{"compound": "FrSnBr₃", "space_group": "#221", "method": "HLE17", "theoretical largest eigenvalue gap in the neighborhood of the Fermi level [eV]": 1.540, "theoretical energy gap between occupied and unoccupied states [eV]": 1.540}
{"compound": "YInGeS₄", "space_group": "#4", "system": "neutral In-on-Y antisite, supercell of 28 atoms", "method": "DD-RSH-CAM", "theoretical largest eigenvalue gap in the neighborhood of the Fermi level [eV]": 1.756, "theoretical energy gap between occupied and unoccupied states [eV]": 1.756}